Computed values

A neutral missing Al atom (V_Al) (next to 8 Al, 1 Mo, 1 Ti and 2 W) in orthorhombic Al9MoWTi (Fmm2) (36-site supercell, all Δμ = 0 relative to the elemental phases) was studied in r2SCAN+SOC (remark: doubtful: it includes the strain energy of another functional's geometry), where its formation energy equals 0.88 eV. Neutral H in an interstitial position (H_i) in tetragonal AgPd2Hf (P4/mmm) (32-site supercell, all Δμ = 0 relative to the elemental phases) was studied in PET-OMat-S (machine-learned potential), where its formation energy equals 0.29 eV. Within PBEsol, a neutral Ge vacancy in V6WGe (Pm-3) (32-atom cell, from the pure elements) is found to have a formation energy of 5.00 eV. Within SevenNet-l3i5 (machine-learned potential), a neutral O interstitial in MgCd2Zn5O8 (Pm) (32-atom cell, from the pure elements) is found to have a formation energy of 1.67 eV. Within PBEsol, a neutral Ti-on-Ta antisite (Ti_Ta) in cubic TaTiSr2O6 (Fm-3m) (40-site supercell, all Δμ = 0 relative to the elemental phases) is found to have a formation energy of -1.26 eV. Within PET-OMAD-S (machine-learned potential), a neutral missing Ag atom (V_Ag) (4-fold site) in tetragonal SnZn4Ag3Sr2 (P-4m2) (30-site supercell, all Δμ = 0 relative to the elemental phases) is found to have a formation energy of 0.70 eV. Within PBEsol, a neutral C-on-Si antisite (site 2 of 3) in Hf2WSi3C6 (P3m1) (36-atom cell, from the pure elements) is found to have a formation energy of 4.55 eV. A neutral missing W atom (V_W) (next to 2 Nb and 6 W) in monoclinic Mo2W5Nb (C2/m) (24-site supercell, all Δμ = 0 relative to the elemental phases) was studied in PBEsol, where its formation energy equals 4.02 eV. A neutral missing In atom (V_In) in rhombohedral In2TeSe (R-3m) (28-site supercell, all Δμ = 0 relative to the elemental phases) was studied in rVV10 (remark: doubtful: it includes the strain energy of another functional's geometry), where its formation energy equals 0.18 eV. A neutral S-on-Hg antisite (S_Hg) in hexagonal HgCd2S3 (P63mc) (36-site supercell, all Δμ = 0 relative to the elemental phases) was studied in r2SCAN+D3(BJ), where its formation energy equals 1.99 eV. A neutral F vacancy in PbBiO2F (P21/m) (30-atom cell, from the pure elements) was studied in PBEsol, where its formation energy equals 4.50 eV. Within HSE06, a neutral missing Si atom (V_Si) in tetragonal Mg2Si (P4/nmm) (24-atom supercell, Mg-rich conditions) (remark: doubtful: it includes the strain energy of another functional's geometry) is found to have a formation energy of 0.76 eV. A neutral Sb-on-Al antisite (next to 4 Sb) in Al5PSb4 (I-4) (40-atom cell, from the pure elements) was studied in r2SCAN+D3(BJ)-ATM, where its formation energy equals 2.15 eV. Within HSE06, a neutral missing Cu atom (V_Cu) in tetragonal AlZn2Cu (I4/mmm) (36-site supercell, all Δμ = 0 relative to the elemental phases) (remark: doubtful: it includes the strain energy of another functional's geometry) is found to have a formation energy of 0.43 eV. A neutral Sr vacancy in SrZn2Al6 (P4/mmm) (36-atom cell, from the pure elements) was studied in rev-vdW-DF2 (remark: doubtful: it includes the strain energy of another functional's geometry), where its formation energy equals 2.41 eV. Within PBEsol, a neutral missing Ag atom (V_Ag) in orthorhombic AgPdSc (Cmcm) (36-site supercell, all Δμ = 0 relative to the elemental phases) is found to have a formation energy of 1.02 eV. Within r²SCAN, a neutral B interstitial in Ti6Ga2N (P4/mmm) (36-atom cell, from the pure elements) (remark: doubtful: the cell's symmetry or starting geometry may have kept it from a lower structure) is found to have a formation energy of 0.38 eV. A neutral Sc interstitial in Sc6Sb2As3Te (C2/m) (36-atom cell, from the pure elements) was studied in vdW-DF2 (remark: doubtful: it includes the strain energy of another functional's geometry), where its formation energy equals 4.04 eV. Within r2SCAN+D3(BJ), a neutral missing As atom (V_As) in trigonal BiK3As6Se12 (P-3) (44-site supercell, all Δμ = 0 relative to the elemental phases) is found to have a formation energy of 1.61 eV. Within r2SCAN+D3(BJ), a neutral S-on-Se antisite in Sb4SSeTe4 (R3m) (40-atom cell, from the pure elements) is found to have a formation energy of 0.00 eV. A neutral missing Sb atom (V_Sb) (site 3 of 3) in tetragonal PdRh3Ba2Sb4 (P-4m2) (30-site supercell, all Δμ = 0 relative to the elemental phases) was studied in r²SCAN, where its formation energy equals 2.47 eV. A neutral missing In atom (V_In) (site 1 of 3) in orthorhombic In5Sc3 (Cmmm) (32-atom supercell, Sc-rich conditions) was studied in PET-OMat-S (machine-learned potential), where its formation energy equals 0.30 eV. A neutral Sc vacancy (13-fold site) in Sc2Ni3Sn2 (R3m) (28-atom cell, from the pure elements) was studied in PBEsol, where its formation energy equals 3.38 eV. A neutral missing Ge atom (V_Ge) (site 1 of 4) in rhombohedral SnGe (R3m) (32-atom supercell, Sn-rich conditions) was studied in SOGGA (remark: doubtful: it includes the strain energy of another functional's geometry), where its formation energy equals 1.73 eV. Within rev-vdW-DF2, a neutral missing Rh atom (V_Rh) (6-fold site) in monoclinic Rh7Ba3B2 (C2/m) (36-site supercell, all Δμ = 0 relative to the elemental phases) (remark: doubtful: it includes the strain energy of another functional's geometry) is found to have a formation energy of 1.22 eV. Within r²SCAN, a neutral Ag-on-Al antisite (Ag_Al) in tetragonal SnAlAgTe4 (I-4) (35-site supercell, all Δμ = 0 relative to the elemental phases) (remark: doubtful: it includes the strain energy of another functional's geometry) is found to have a formation energy of 2.14 eV. A neutral missing N atom (V_N) (next to 3 Ga and 1 In) in rhombohedral GaInN2 (R3m) (28-site supercell, all Δμ = 0 relative to the elemental phases) was studied in PBEsol, where its formation energy equals 2.53 eV. Within r²SCAN, a neutral missing Sr atom (V_Sr) (site 1 of 4) in orthorhombic Ti4Sr4O11 (Pmm2) (38-site supercell, all Δμ = 0 relative to the elemental phases) (remark: doubtful: it includes the strain energy of another functional's geometry) is found to have a formation energy of 3.36 eV. Within HSE06, a neutral Se-on-Ag antisite (Se_Ag) in monoclinic AgSeF5 (Cc) (28-site supercell, all Δμ = 0 relative to the elemental phases) (remark: doubtful: it includes the strain energy of another functional's geometry) is found to have a formation energy of 2.89 eV. Within r²SCAN, a neutral B vacancy (site 2 of 2) in ScV3B8 (P6/mmm) (48-atom cell, from the pure elements) is found to have a formation energy of 1.15 eV. Within PBEsol, a neutral missing Ge atom (V_Ge) (site 2 of 3) in hexagonal SiGe (P-6m2) (36-atom supercell, Ge-rich conditions) is found to have a formation energy of 3.09 eV. A neutral Y vacancy (site 2 of 5) in LaY14Zr (P4/mmm) (32-atom cell, from the pure elements) was studied in r²SCAN, where its formation energy equals 1.99 eV.